HSE06 (relaxed in HSE06) gives V_O in a-InGaZnO₄ (168-atom sample no. 8) (remark: a learned potential made the glass; not checked against measurements; corrected for the glass's own relaxation; a lower path may be missing) a minimax barrier for long-range diffusion starting at the lowest-energy site, charge state +2 of 1.52 eV.
HISS predicts that H interstitial in 2:3:1 (In:Ga:Zn) amorphous In-Ga-Zn oxide (174-atom sample no. 1) (remark: a learned potential made the glass; the activation energy is too high, to judge by measurements) has a minimax barrier for long-range diffusion starting at the lowest-energy site, charge state +1 of 1.39 eV.